First-principles data

formula; symmetry; functional; shear modulus [GPa]; elastic modulus (E) [GPa]
strontium zinc oxysulfide; P63mc; DFT (r2SCAN); 34; 87